First-principles data

1. In2Al2As2PSb in Cm: hybrid DFT (HSE06) energy of mixing from In2Al2P3Sb and In2Al2As3Sb in the Cm structure 1.450 meV/atom